Calculated properties

With LDA, we obtain for a neutral B interstitial (B_i) in orthorhombic ruthenium diboride (RuB2) (#59) (Ru-rich environment, 24 atoms per supercell) (remark: doubtful: it includes the strain energy of another functional's geometry) a formation energy of 2.9 eV.
Calculations on tetragonal HfN2Zr (#123) with PET-OMat-S (machine-learned potential) yield a bulk modulus of 247 GPa.
With GFN1-xTB (tight binding), we obtain for AlGaP2 (P-4m2) a volume of 22 Å³ per atom.
With r²SCAN, we obtain for orthorhombic CoRh(100) (#59) (film thickness 6.5 Å) a density of states within about 0.2 eV of the Fermi level of 0.836 states/eV per atom, a spin polarisation near the Fermi level of -35.12 % and a largest spin moment on one atom of 2.182 μB.
With GGA-PBEsol, we obtain for tetragonal BiBrO4Sc2(101) (#123) (film thickness 10.8 Å) a mean distance to the nearest neighbour of 2.117 Å, a distance between the film's outermost nuclei of 9.941 Å and a shortest distance between two atoms of 1.911 Å.
Calculations on an Au dopant on a Ca site (AuCa) in rhombohedral CaCdF4 (#166) (1 out of 4) with GGA-PBE yield a net spin moment of the cell of 1 μB and a largest spin moment on one atom of 0.627 μB.
Calculations on the (11-20) surface of γ-MoC (P-6m2) (10.2 Å film) with LDA yield a work function of 4.6 eV. In the lab, MoC (phase not stated) shows a work function of 3.8 eV.
With PBE+D3(BJ), we obtain for monoclinic In4SSeTe2 (#6) a lattice constant a of 7.122 Å, a lattice constant b of 4.159 Å, a lattice constant c of 8.949 Å, a density of 5.426 g/cm³, a mean distance to the nearest neighbour of 2.670 Å and a β of the conventional cell of 107.6 °.
With GGA-PBE, we obtain for trigonal SiSn3(11-20) (#156) (6.6 Å thick hydrogen-passivated film) an ionization potential of 5.1 eV.
With HSE06@PBE, we obtain for a neutral Al-on-Ga antisite defect (AlGa) in trigonal AlGaIn2N4 (#156) (simulation box of 32 atoms) a calculated widest gap near the Fermi level of 1.659 eV and a calculated gap between filled and empty levels of 1.659 eV.
With PBE+D3, we obtain for a sheet of AlN a calculated band gap of 3.1 eV.
With rVV10, we obtain for a neutral W-site vacancy (VW) (site 1 of 2) in monoclinic MoTe4W (#6) (relative to the pure elements, supercell of 24 atoms) a formation energy of 1.4 eV.
Calculations on hexagonal Ni2SSe(11-20) (#187) (film thickness 3.6 Å) with LDA yield a density of states within about 0.2 eV of the Fermi level of 1.010 states/eV per atom.
Calculations on SnGe2N4 (P21/m) with GGA-PBEsol yield a shear modulus (Hill average) of 54.48 GPa, a Young's modulus (Hill average) of 146.8 GPa, a highest zone-centre vibration of the computed cell of 881.4 cm⁻¹ and an energy of mixing from Sn3N4 and Ge3N4 in the P63/m structure of 34.87 meV/atom.
With PET-OMAD-S (machine-learned potential), we obtain for triclinic H2MgO5W (#2) a volume of 12 Å³ per atom.
With LDA, we obtain for L10 CuNi(101) (film thickness 12.0 Å) (remark: doubtful) a density of states within about 0.2 eV of the Fermi level of 1.213 states/eV per atom.
Calculations on tetragonal AlIn2Sb3(100) (#119) (film thickness 9.1 Å) with HSE06 yield an electron affinity of 3.7 eV.
With GGA-PBEsol, we obtain for orthorhombic Pb6Se3SnTe5Zn (#38) a density of 7.970 g/cm³, a mean distance to the nearest neighbour of 2.991 Å, a lattice constant a of 4.385 Å, a lattice constant b of 8.780 Å, a lattice constant c of 24.92 Å and a mean distance from Sn to its 6 nearest neighbours of 3.209 Å.
Calculations on BAl3P4 (Cc) with r²SCAN yield a mean distance from B to its 4 nearest neighbours of 2.074 Å.
Calculations on a neutral Rb-site vacancy (VRb) in orthorhombic AuRbSe (#63) (+1.5% biaxial strain in the (001) plane, 24-atom supercell) with GGA-PBEsol (remark: doubtful: the moment doesn't fit the electron count, so bands are partly filled on this k-mesh) yield a net spin moment of the cell of 0.776 μB and a largest spin moment on one atom of 0.056 μB.
Calculations on rhombohedral Al2MgN2(11-20) (#166) (film thickness 9.1 Å) with GGA-PBE yield an ionization potential of 4.0 eV.
Calculations on CaMnFeAs2 (I-4m2) with GGA-PBEsol yield a formation energy of -0.6 eV per atom.
With GGA-PBE, we obtain for SnSiC2 (P63mc) a volume of 13 Å³ per atom.
With GGA-PBEsol, we obtain for cubic CdLi3 (#225) a lattice constant a of 6.583 Å, a density of 3.102 g/cm³, a mean distance to the nearest neighbour of 2.851 Å and a shortest distance between two atoms of 2.851 Å.